Simulation summary

Within PET-OMat-S (machine-learned potential), La4CuIn3 (P4/mmm, #123) is found to have an elastic stiffness c44 of 28.24 GPa, a Hill-averaged Poisson ratio of 0.327, an aggregate compressional wave velocity VP of 3.234 km/s, a vt (polycrystal) of 1.639 km/s and an elastic-constant Debye temperature TD of 177.5 K.
Pt2NiAg3 (C2/m, #12) was studied in PET-OMat-S (machine-learned potential), where its isotropic shear modulus μ (Hill approximation) equals 50.30 GPa, its isotropic Young's modulus in the Voigt–Reuss–Hill (VRH) scheme equals 135.8 GPa, its Hill-averaged Poisson ratio equals 0.349, its aggregate compressional wave velocity VP equals 3.990 km/s, its vt (polycrystal) equals 1.919 km/s and its elastic-constant Debye temperature TD equals 256.8 K.
NaSrHfNbO6 (F-43m, #216) was studied in HSE06, where its a equals 8.043 Å, its density ρ equals 6.102 g/cm3 and its mean nearest-neighbour distance equals 2.152 Å.
Within MACE-MPA-0 (machine-learned potential), Zr5Au3 (P4/mmm, #123) is found to have an isotropic shear modulus μ (Hill approximation) of 35.41 GPa, an isotropic Young's modulus in the Voigt–Reuss–Hill (VRH) scheme of 96.93 GPa, an elastic stiffness c11 of 185.8 GPa, an elastic stiffness c12 of 98.61 GPa, an elastic stiffness c13 of 117.7 GPa and an elastic stiffness c33 of 117.7 GPa.